Simulation summary

1. LiYSe2 in R-3m: r2SCAN with spin–orbit coupling undoped conductivity over relaxation time (900 K) 8.3e-05 ×10¹⁸ per Ω m s